TASK run on CsMgAgTe2 [No. 119] (remark: doubtful) finished: hole effective mass mh* harmonically averaged over directions = 0.660 m_e
MVS run on CuSnO2 [No. 194] finished: average DOS within approximately ±0.2 eV of the Fermi level = 0.447 states/eV per atom, near-EF spin polarization = -63.35 %, maximum atom-resolved spin moment = 0.727 Bohr magnetons
PBEsol run on CaScTaPt2 [No. 119] finished: bulk resistivity × MFP, basal plane = 22.59 10⁻¹⁶ Ω m², ρλ product along [001] = 21.54 10⁻¹⁶ Ω m², polycrystalline Poisson's ratio ν (Hill average) = 0.353, polycrystalline P-wave velocity = 4.155 km s⁻¹, polycrystalline transverse sound velocity = 1.980 km s⁻¹, elastic Debye temperature θD = 239.8 K
PET-OMat-S (machine-learned potential) run on PbGe3 [No. 115] finished: E_form = 0.18 eV atom⁻¹
MACE-MPA-0 (machine-learned potential) run on Zn3As2O8 [P-1] finished: bulk modulus B = 65 GPa
r2SCAN+rVV10 run on Zr3Co4Zn [R-3m] finished: E_form = -0.28 eV atom⁻¹
PBEsol run on CdZnSeTe [No. 156], (0001) biaxial strain, ε = -3% finished: average volume per atom = 26.9 Å³ per atom
r2SCAN run on BaCaCdTe3 [No. 63] finished: electron effective mass = 0.42 m_e